Computed values

Task: estimate the HSE06-D3(BJ)//r²SCAN+rVV10 result for the reaction O-WF5* + N2H4 → O-WF4(NHNH2)* + HF (co-reactant's ligand exchange; following O-H* + WF6 → O-WF5* + HF; the grafted W is bonded to one O of the surface) on hydroxylated α-cristobalite SiO2(101) with 4.9 single silanols per nm² (A = 1.63 nm² per surface cell) (remark: r2SCAN+rVV10 missed its lab check on barriers; a higher saddle may lie on the way; a lower path may exist).
Answer: activation barrier (from the adsorbed state) 1.40 eV, transition-state energy (relative to the separated reactants) 0.46 eV and reverse barrier (from the adsorbed products) 0.43 eV